Computed values

Q: What does r2SCAN meta-GGA give for a-La0.62Ti0.26Nb0.12Ox (remark: a learned potential made the glass)?
A: The static dielectric constant is 23.2.

Q: What does r2SCAN meta-GGA give for a-Si0.5B0.22Y0.18Al0.1Ox (remark: a learned potential made the glass)?
A: The static dielectric constant is 6.56.

Task: estimate the r2SCAN meta-GGA result for amorphous Ge33Si17Se30Te20 (remark: a learned potential made the glass).
Answer: static dielectric constant 14.9

Q: What does r2SCAN meta-GGA give for a-Ge–Sb–Te–Se (15 at.% Ge, 22 at.% Sb, 13 at.% Te and 50 at.% Se) (remark: a learned potential made the glass)?
A: The static dielectric constant is 18.1.